Calculated properties

Calculations on an O atom (bonded to 3 In at 2.05 to 2.14 Å) in amorphous InGaO_x (In/Ga = 1/1) (non-defective cell, melt-quench realization 8) with r2SCAN with semicore states (remark: such values missed their lab check; a learned potential made the glass) yield a quadrupole coupling C_Q of ¹⁷O of 5.26 MHz. Calculations on a Ga atom (bonded to 4 O; 3.57 Å from the defect) at an O vacancy with one H 4.0 Å away (charge -1; as H on metal; the missing O was bonded to 1 Ga and 2 Zn; the metals nearest to the vacant site are Zn at 1.4 Å, Zn at 1.7 Å, Ga at 2.1 Å, Ga at 3.1 Å and Zn at 3.2 Å) in amorphous GaZnO_x (Ga/Zn = 1/2) with LAK on r2SCAN geometries (remark: such values missed their lab check; a learned potential made the glass; metals trap two of the electrons, and in HSE06 such forms are almost never as stable as charge +1) yield a quadrupole coupling C_Q of ⁷¹Ga of 10.7 MHz. Calculations on a polar Pca2_1 ZrO2(111) slab between the (0001) faces of two ruthenium electrodes shorted together (8 cation planes thick, hcp Ru strained to fit the film, abrupt single-domain model, polarization counted from cubic fluorite, planes counted from the interface that the polarization points away from) with r2SCAN+rVV10 (remark: not checked against measurements) yield a mean cation Bader charge in cation plane 1 of 2.58 e, a mean cation Bader charge in cation plane 2 of 2.68 e, a mean cation Bader charge in cation plane 3 of 2.68 e, a mean cation Bader charge in cation plane 4 of 2.68 e, a mean cation Bader charge in cation plane 5 of 2.68 e and a mean cation Bader charge in cation plane 6 of 2.68 e. With HSE06 ΔSCF on r2SCAN geometries, we obtain for the complex formed by a Ba atom occupying a Hf lattice site and an O vacancy defect in monoclinic hafnium dioxide (charge -2, on the O site with 3 Hf at 2.04 to 2.14 Å, atom: Ba with 8 O at 2.39 to 3.37 Å, part of the defect) (remark: such values missed their lab check, which had only other elements) a core-level Ba 3d binding-energy shift (relative to Ba on Hf's site at charge -2) of 0.01 eV. With PBEsol, we obtain for perovskite-type BaTiO3 in which lead replaces 2 of the barium atoms in 8 formula units (monoclinic Cm, one special quasirandom structure, stress-free, pseudocubic axes a ≤ b ≤ c) (remark: not checked against measurements; includes local shifts around the defects) a mean polar displacement of Ti along a of 0.066 Å, a mean polar displacement of Ti along b of 0.066 Å and a mean polar displacement of Ti along c of 0.168 Å. With optB88-vdW//rev-vdW-DF2, we obtain for HCHO* decomposition to CH2* + O* over Rh(111) in the presence of coadsorbed ethylcyclopentadienyl (EtCp) at 1.9 nm⁻² (periodic surface cell of 1.57 square nanometres) (remark: the same calculation in rev-vdW-DF2 missed its lab check on clean surfaces' barriers; the clean surface's cell may differ in width) an energy of the transition state less that on the clean surface, both relative to the gas of 0.00 eV. With TASK, we obtain for an O vacancy near the interface of HfO2/SiO2 on Si(001) (model 2) (0.6 Å into a-SiO2 from interface 3, where SiO2 meets HfO2 (second interface), neighbours: 1 Hf, 1 Si) (remark: one site in one model; one charge is only metastable; the same calculation in HSE06 missed its lab check) a transition level above valence band of Si (+1/0) of -0.21 eV. With DD-r2SCAN, we obtain for B on Si's site next to interstitial Cr in diamond cubic Si (Fd-3m) (net spin 4 μB at charge +1 and 5 μB at charge 0) (remark: such values missed their lab check) a relaxation energy (charge +1, from the geometry of charge 0) of 0.03 eV, a Huang Rhys factor (charge +1, from the geometry of charge 0) of 1.2, an effective phonon energy (charge +1, along the +1/0 configuration coordinate) of 24 meV, a relaxation energy (charge 0, from the geometry of charge +1) of 0.03 eV, a Huang Rhys factor (charge 0, from the geometry of charge +1) of 1.2 and an effective phonon energy (charge 0, along the +1/0 configuration coordinate) of 24 meV. With binary-encounter-Bethe (BEB) theory on G0W0 levels//ωB97X-D3(BJ), we obtain for gaseous c-C4F8O (name: octafluorotetrahydrofuran) (remark: not checked against measurements) an electron-impact ionization rate coefficient (Maxwellian electrons, kT = 2 eV) of 3e-17 m³/s, an electron-impact ionization rate coefficient (Maxwellian electrons, kT = 3 eV) of 5.3e-16 m³/s, an electron-impact ionization rate coefficient (Maxwellian electrons, kT = 5 eV) of 6.6e-15 m³/s and an electron-impact ionization rate coefficient (Maxwellian electrons, kT = 10 eV) of 5.8e-14 m³/s. With DD-RSH-CAM, we obtain for an Au atom occupying an In lattice site in ordered In0.125Al0.875N (Cm) (ordered alloy) (remark: spin-orbit coupling matters here, and is left out; less sure for a partly filled d or f shell; a charge may not be stable) a transition level above valence band (+2/+1) of 0.20 eV and a transition level below conduction band (+2/+1) of 5.02 eV. Calculations on Hf diffusing by the vacancy mechanism in AlNTi2 (P63/mmc) (on the Al sublattice, in a pair with one Al vacancy) with r2SCAN (remark: not checked against measurements) yield a solute-vacancy binding energy (positive if they attract) of 0.03 eV. Calculations on the wet-etch step in which liquid water breaks the Si-H bond of the silicon model cluster Si(SiH3)3-H (direct reaction in pure water with 2 more waters included explicitly, no intermediate adduct) with ωB97M-V/C-PCM//B3LYP-D4 (remark: this method missed its lab check) yield a Gibbs energy of the reactant complex relative to the separated reactants (25 °C) of 32.2 kJ/mol, a Gibbs energy of the transition state relative to the separated reactants (Si-O forms, Si-H breaks and 3 H transfers, 25 °C) of 164.1 kJ/mol and a Gibbs energy of the product complex relative to the separated reactants (25 °C) of -19.8 kJ/mol. Calculations on the 11 O atoms (those within 4 Å of the defect) at an O vacancy (charge +2; the missing O was bonded to 2 In and 2 Zn; nearest metals In at 2.1 Å, Zn at 2.4 Å, In at 2.6 Å, Zn at 2.8 Å and Zn at 2.8 Å) in amorphous In-Ga-Zn oxide (In:Ga:Zn = 5:1:3) with r2SCAN (remark: not checked against measurements; a learned potential made the glass; includes a lasting rearrangement of the glass; without the cell's charged background, about 0.2 eV higher per unit of positive charge) yield a mean initial-state O 1s binding-energy shift (relative to the same atoms without the defect) of 0.12 eV. With HSE06, we obtain for a Ga atom occupying a P lattice site in ZB indium(III) phosphide (charge +3, spin 1/2, about Cs symmetry, nucleus: P with 4 In at 2.56 to 2.59 Å, 3.21 Å from the atom with the most spin, mean of 2 alike) (remark: this charge is never the stable one; the isotropic part lacks core polarization) a principal ³¹P hyperfine value (smallest in size) of 86.9 MHz, a principal ³¹P hyperfine value (middle in size) of 88.7 MHz and a principal ³¹P hyperfine value (largest in size) of 175 MHz. Calculations on the aqueous cleavage of the Si-O bond of Si(OH)2-O in the ring Si(OH)2O(SiH2O)4 (a cluster model of SiO2) by two HF (1 M pre-complexed etchant, +3 explicit H2O, associative route) with r2SCAN-D4/SMD//B3LYP-D4 (remark: this method missed its lab check) yield a Gibbs energy of the reactant complex relative to the separated reactants (25 °C) of 16.2 kJ/mol, a Gibbs energy of the first transition state relative to the separated reactants (Si-F forms and 2 H transfers, 25 °C) of 44.2 kJ/mol, a Gibbs energy of the first intermediate relative to the separated reactants (adduct, 25 °C) of 29.4 kJ/mol, a Gibbs energy of the second transition state relative to the separated reactants (H transfer, 25 °C) of 35.7 kJ/mol, a Gibbs energy of the second intermediate relative to the separated reactants (adduct, 25 °C) of 33.0 kJ/mol and a Gibbs energy of the product complex relative to the separated reactants (25 °C) of 7.3 kJ/mol. Calculations on an O atom (bonded to 3 In and 1 Zn; 3.17 Å from the defect) at an O vacancy holding one H (charge -1; as H on metal; the missing O was bonded to 2 In and 2 Zn; nearest metals Zn at 2.1 Å, Zn at 2.2 Å, In at 2.5 Å, In at 2.5 Å and In at 3.2 Å) in amorphous In-Zn oxide (In:Zn = 2:1) with r2SCAN (remark: not checked against measurements; a learned potential made the glass; the structure isn't a minimum in HSE06; it may ionize in a larger cell; metals trap two of the electrons, and in HSE06 such forms are almost never as stable as charge +1; includes a lasting rearrangement of the glass; without the cell's charged background, about 0.2 eV higher per unit of positive charge; with the core hole its sign may differ) yield an initial-state O 1s binding-energy shift (relative to its element's mean in the defect-free film) of 0.26 eV and an initial-state O 1s binding-energy shift (relative to the same atom without the defect) of -0.08 eV. With r2SCAN, we obtain for an O atom (bonded to 1 In and 3 Zn; 3.09 Å from the defect) at an O vacancy (charge 0; the missing O was bonded to 4 Zn; nearest metals Zn at 1.6 Å, Zn at 1.8 Å, Zn at 1.9 Å, Zn at 2.1 Å and Zn at 3.5 Å) in amorphous InZnO_x (In/Zn = 1/3) (remark: such values missed their lab check; a learned potential made the glass) a quadrupole coupling C_Q of ¹⁷O of 2.23 MHz and a field-gradient asymmetry η of 0.83. With r2SCAN+rVV10, we obtain for the reaction H2O(g) → O(surface) + H2(g) on Ir(100) + 20.4 O/nm² (adsorbed on the bare surface) (in-plane supercell area: 1.18 nm2) (remark: this method missed its lab check; a rebuilt layer, which a real surface needn't reach; r2SCAN+rVV10's magnetism here may be an artefact; this coverage is unstable against its neighbours, or a lower structure was missed) a mean reaction energy (from zero up to this coverage) of 1.07 eV. Calculations on S on O's site near the interface of amorphous Al2O3 on monolayer MoS2 (6.6 Å into the amorphous Al2O3 from interface 1, at a site bonded to 3 Al, Fermi level at the VBM of monolayer MoS2, against orthorhombic S8 and O2 molecules) with HISS (remark: one site in one model; includes a wider rearrangement of the stack; not checked against measurements) yield a formation energy (charge +2) of 2.23 eV. With r2SCAN, we obtain for interstitial O near the interface of amorphous Al2O3 on amorphous In3GaZn2O8 (2.7 Å into the amorphous In3GaZn2O8 from interface 1, bonded to 1 In + 1 O + 1 Zn at charge +1, bonded to 2 Ga + 1 In at charge -2, Fermi level at the VBM of amorphous In3GaZn2O8, against O2 molecules) (remark: one site in one model; not checked against measurements) a formation energy (charge -1) of 1.90 eV. Calculations on an adlayer of dmap on Al/Cu-terminated η2-CuAl(001) (axes b < c < a) (1.23 nm² cell, dmap: 1-dimethylamino-2-propoxide) with r2SCAN+rVV10//rev-vdW-DF2 (remark: not checked against measurements; may be far too high, as forms that rebuild the surface were set aside) yield a mean formation energy per adsorbate (4.1 per nm², against CH4(g), H2O(g), NH3(g) and H2(g)) of 3.68 eV. Calculations on the elementary step *SiH3CH2CHCH2 → *SiH2CH2CHCH2 + *H on the Ni/Si-terminated (010) facet of NiSi in the cell setting with b < a < c with optB88-vdW//rev-vdW-DF2 (remark: the same calculation in rev-vdW-DF2 missed its lab check) yield an activation barrier from the adsorbed reactant of 0.13 eV and an energy of the transition state relative to the gas-phase reactant of -2.38 eV. With LAK on r2SCAN geometries, we obtain for a Ga atom (bonded to 4 O; to 5 O without the defect; 2.27 Å from the defect) at an O vacancy (charge +2; the missing O was bonded to 1 In and 3 Ga; nearest metals Ga at 1.8 Å, Ga at 2.3 Å, In at 2.8 Å, Ga at 3.2 Å and Ga at 3.5 Å) in amorphous InGaO_x (In/Ga = 1/2) (remark: such values missed their lab check; a learned potential made the glass; the sign means little, as η is near 1) a quadrupole coupling C_Q of ⁷¹Ga of 24.0 MHz. Calculations on wet-chemical oxidation of the Ge-Ge bond in the germanium model cluster GeH(GeH3)2-GeH3 by aqueous H2O2 containing HF (microsolvated by 3 additional waters, 1 M etchant with its components preassociated, oxidation in a single step) with LC-ωPBE-D3(BJ)/SMD//B3LYP-D4 (remark: this method missed its lab check) yield a Gibbs energy of the reactant complex relative to the separated reactants (25 °C) of 16.6 kJ/mol, a Gibbs energy of the transition state relative to the separated reactants (2 Ge-O bonds form, Ge-Ge breaks, O-O breaks and H transfer, 25 °C) of 185.6 kJ/mol and a Gibbs energy of the product complex relative to the separated reactants (25 °C) of -328.4 kJ/mol. With a mean-field microkinetic model on RPBE//rev-vdW-DF2 (worse than guessing on published processes), we obtain for thermal ALD of MoSi2 on Si-terminated hexagonal MoSi2(10-11) from MoH2Cp2, then SiH3CH3 (doses: 10 Pa for 2 s then 100 Pa for 10 s, with 5 s purges) (remark: this model missed its lab check; growth from the precursor alone may be false; the model has no sink for the precursor's carbon, so any that stays limits growth; saturation is unsure, as dense layers rebuild the surface; no growth of MoSi2, with solid C favoured; that may be false, as this functional puts deposition too far uphill) a net Mo growth per cycle (400 °C) of 0.00 atoms/nm² and a net Si growth per cycle (400 °C) of 0.00 atoms/nm². Calculations on an In atom (with a share of the trapped electrons; neighbours O at 2.10, 2.12, 2.18 and 2.34 Å; nearest metal In at 2.93 Å; 1.58 Å from the defect) at an O vacancy with one H 4.2 Å away (charge -1; as H on metal; the missing O was bonded to 2 In, 1 Ga and 1 Zn; the metals nearest to the vacant site are In at 1.6 Å, In at 2.0 Å, Zn at 2.2 Å, Ga at 3.3 Å and Ga at 3.4 Å) in amorphous InGaZnO4 with r2SCAN (remark: such values missed their lab check, which had only other elements; a learned potential made the glass; metals trap two of the electrons, and in HSE06 such forms are almost never as stable as charge +1) yield a quadrupole coupling C_Q of ¹¹⁵In of 245 MHz and a field-gradient asymmetry η of 0.34. With r2SCAN+rVV10//rev-vdW-DF2, we obtain for the Si-terminated HfSi(210) slab with SiH2F adsorbed (bulk axes b < c < a) (remark: the same calculation in rev-vdW-DF2 missed its lab check) a formation energy (against HF(g), SiH4(g) and H2(g)) of -2.26 eV. Calculations on Hg on a lattice site in diamond (carbon) (charge 0, spin 1, about C2v symmetry, nucleus: C with 4 C at 1.52 to 1.55 Å, 2.28 Å from the atom with the most spin, mean of 6 alike) with r2SCAN on HSE06 geometries yield a net spin on the atom (in its Voronoi cell) of 0.035 electrons. Calculations on reacted HCl (split into Cl (on Zn) and H (on O)) on fluorinated hexagonal (wurtzite) ZnO(10-10) with a surface F density of 11.9 nm⁻² (adsorbate coverage of 0.75 per nm²) with r2SCAN on r2SCAN+rVV10 geometries (remark: the surface is metastable, as it has a lower form; other products may be lower) yield a shift of the vacuum level by the adsorbate (relative to the adsorbate-free surface) of -0.34 eV. Calculations on the band of the O-H stretch of weakly hydrogen-bonded OH bonded to Si (one mode per cell) at the reacting site before the step O-SiMe3* + SiH(NMe2)3 → O-SiH(NMe2)2* + SiMe3(NMe2) (earlier: SiMe3(NMe2) binds at O-H and loses NMe2 as HNMe2) on α-cristobalite SiO2(101) surface with 4.9 single silanol groups per nm² (slab model with a cell area of 1.6 nm²) with PBEsol (remark: such values missed their lab check in r2SCAN+rVV10) yield a harmonic wavenumber of 3491 cm-1. With PBEsol on r2SCAN geometries, we obtain for Zn diffusing by the vacancy mechanism in trinickel silicide (Pm-3m) (on the Ni sublattice, in a pair with one Ni vacancy) (remark: the same calculation in r2SCAN missed its lab check; an upper bound) an activation energy of diffusion at a fixed vacancy concentration of 0.95 eV. Calculations on the gas-phase protolysis MoCp2Cl2 + HCl → MoCpCl3 + CpH with ωB97X-D3(BJ) yield a reaction entropy at 298 K and 1 bar of 60.1 J/(mol K) and a zero-point contribution to the reaction enthalpy of 1.2 kJ/mol.